First-principles data

DFT-r2SCAN gives the (100) facet of Al₂VTi in I4/mmm, No. 139 (11.6 Å thick layer) an average nearest-neighbor distance ⟨dNN⟩ of 2.701 Å, a film thickness t from the outermost nuclear positions of 9.727 Å and a min. internuclear distance of 2.663 Å.
DFT-r2SCAN gives the (110) facet of B1 GaN (10.5 Å thick layer) an average nearest-neighbor distance ⟨dNN⟩ of 2.042 Å, a film thickness t from the outermost nuclear positions of 8.790 Å and a min. internuclear distance of 1.981 Å.
DFT-r2SCAN predicts that the (101) facet of GaZn₄Ca₅ in P4/mmm, No. 123 (10.6 Å thick layer) has an average nearest-neighbor distance ⟨dNN⟩ of 3.025 Å, a film thickness t from the outermost nuclear positions of 9.946 Å and a min. internuclear distance of 2.672 Å.
DFT-r2SCAN gives the (010) facet of NiCr₂B₂ in Immm, No. 71 (10.8 Å thick layer) an average nearest-neighbor distance ⟨dNN⟩ of 1.948 Å, a film thickness t from the outermost nuclear positions of 10.11 Å and a min. internuclear distance of 1.676 Å.
DFT-PBEsol predicts that a (101̄1)-oriented film of GaIn₂Sr₄ (≈14-Å-thick layer with the outermost Sr substituted by Ba, indices in the ordered crystal's lattice basis) has an average nearest-neighbor distance ⟨dNN⟩ of 3.331 Å, a vertical height h between the lowest and highest atoms of 13.09 Å and a nearest-neighbor distance between a substituted site and the rest of the film of 3.273 Å.
DFT-r2SCAN predicts that the (101̄0) facet of MnTi₆P₂ in P6̄2m, No. 189 (11.7 Å thick layer) (remark: doubtful) has an average nearest-neighbor distance ⟨dNN⟩ of 2.469 Å, a film thickness t from the outermost nuclear positions of 10.31 Å and a min. internuclear distance of 2.340 Å.
DFT-PBEsol gives the (110) facet of Co₂TiSc in Fm3̄m, No. 225 (6.4 Å thick layer) an average nearest-neighbor distance ⟨dNN⟩ of 2.503 Å, a film thickness t from the outermost nuclear positions of 4.663 Å and a min. internuclear distance of 2.416 Å.
DFT-HSE06 predicts that the (010) facet of AuAg₃S₂ in Ibam, No. 72 (19.0 Å thick layer) has an average nearest-neighbor distance ⟨dNN⟩ of 2.473 Å, a film thickness t from the outermost nuclear positions of 17.05 Å and a min. internuclear distance of 2.360 Å.